DFT results

NdCo2Ga3 (Cmcm, No. 63), species: N2 | r2SCAN | −ΔE_rxn for N2 uptake: 2.98 eV per molecule | gravimetric N2 uptake in the first step: 1.5 %